DFT results

Calculations on the cleavage of the Ge-H bond in Ge(GeH3)(OH)2-H (Ge cluster model) by aqueous OH⁻ (3 further explicit waters, etchant at 1 mol/L, associative path) with ωB97M-V/SMD//B3LYP-D4 (remark: this method missed its lab check) yield a ΔE_elec of the product complex vs. separated reactants of -56.8 kJ mol⁻¹.
Calculations on the aqueous cleavage of the Si-O bond of Si(OH)2-O in the ring Si(OH)2O(Si(OH)2O) (a cluster model of strained SiO2) by water (helped by H3PO4) (3 further explicit waters, etchant at 1 mol/L, associative path) with ωB97M-V/SMD//B3LYP-D4 (remark: this method missed its lab check) yield a ΔE_elec of the product complex vs. separated reactants of -148.4 kJ mol⁻¹.
Calculations on the aqueous cleavage of the Si-O bond of Si(OH)2-O in the ring Si(OH)2O(SiH2O)4 (a cluster model of SiO2) by H3PO4 (3 further explicit waters, etchant at 1 mol/L, associative path) with ωB97M-V/SMD//B3LYP-D4 (remark: this method missed its lab check) yield a ΔE_elec of the product complex vs. separated reactants of -52.8 kJ mol⁻¹.
Calculations on Si–N bond cleavage by aqueous HF2⁻ in the silicon nitride cluster model Si(OH)2F-NHSiH3 (3 further explicit waters, etchant at 1 mol/L, associative path) with ωB97M-V/SMD//B3LYP-D4 (remark: this method missed its lab check) yield a ΔE_elec of the product complex vs. separated reactants of -116.2 kJ mol⁻¹.
Calculations on silicon–oxygen bond rupture by HF together with a second HF in water for the Si(CH3)(OH)2–OSiH3 cluster representing a low-k organosilicate (3 further explicit waters, etchant at 1 mol/L, its parts already together, associative path) with ωB97M-V/SMD//B3LYP-D4 (remark: this method missed its lab check) yield a ΔE_elec of the product complex vs. separated reactants of -55.9 kJ mol⁻¹.
With ωB97M-V/SMD//B3LYP-D4, we obtain for cleavage by F⁻ in water of the Si–N bond of a corner SiH-NH unit in the silicon nitride cage cluster Si4(NH)6 with its remaining corners capped by H (3 further explicit waters, etchant at 1 mol/L, associative path) (remark: this method missed its lab check) a ΔE_elec of the product complex vs. separated reactants of -117.2 kJ mol⁻¹.
With ωB97M-V/SMD//B3LYP-D4, we obtain for the aqueous oxidation of the Si-Ge bond of Si(SiH3)2(OH)-GeH3 (a cluster model of SiGe) by H2O2 (3 further explicit waters, etchant at 1 mol/L, multistep oxidation) (remark: this method missed its lab check) a ΔE_elec of the product complex vs. separated reactants of -488.0 kJ mol⁻¹.
With ωB97M-V/SMD//B3LYP-D4, we obtain for the neutral aqueous hydrolysis of SiCl2(OH)-Cl at the Si–Cl bond (3 further explicit waters, in pure water, associative path) (remark: this method missed its lab check) a ΔE_elec of the product complex vs. separated reactants of -80.6 kJ mol⁻¹.
Calculations on acid-mediated (H3O⁺) hydrolytic rupture of the Ge–O bond in the oxidized-SiGe model compound Ge(OH)3-OSiH3 in water (3 further explicit waters, etchant at 1 mol/L, associative path) with ωB97M-V/SMD//B3LYP-D4 (remark: this method missed its lab check; probably too high, as the hydronium must stay beside the bond) yield a ΔE_elec of the product complex vs. separated reactants of -28.9 kJ mol⁻¹.
With ωB97M-V/SMD//B3LYP-D4, we obtain for the breaking of the boron–oxygen bond of B(OH)2–OSi(OH)3, a molecular model of borosilicate glass, by H3PO4 together with the H3O⁺ ion in water (3 further explicit waters, etchant at 1 mol/L, its parts already together, associative path) (remark: this method missed its lab check) a ΔE_elec of the product complex vs. separated reactants of -29.8 kJ mol⁻¹.
Calculations on Si–N bond cleavage in Si(NH2)2F-NHSiH3 (a silicon nitride cluster model) by HF2⁻ with NH4⁺ in aqueous solution (3 further explicit waters, etchant at 1 mol/L, its parts already together, associative path) with ωB97M-V/SMD//B3LYP-D4 (remark: this method missed its lab check) yield a ΔE_elec of the product complex vs. separated reactants of -178.3 kJ mol⁻¹.
Calculations on the aqueous cleavage of the Si-O bond of Si(OSi(OH)3)2F-OSi(OH)3 (a cluster model of SiO2) by HF (3 further explicit waters, etchant at 1 mol/L, associative path) with ωB97M-V/SMD//B3LYP-D4 (remark: this method missed its lab check) yield a ΔE_elec of the product complex vs. separated reactants of -51.4 kJ mol⁻¹.